Ru3Pt2Ni (P4/mmm), +1.5% biaxial (100) strain at constant perpendicular cell length / r2SCAN (remark: without LO-TO splitting) / highest phonon wavenumber at q = 0 (without LO–TO splitting) 228 cm-1
anticotunnite Li2O, +2.4% biaxial (001) strain at constant perpendicular cell length / PBEsol / E_strained − E_unstrained 5.193 meV/atom / average in-plane stress (tensile positive) 4.328 GPa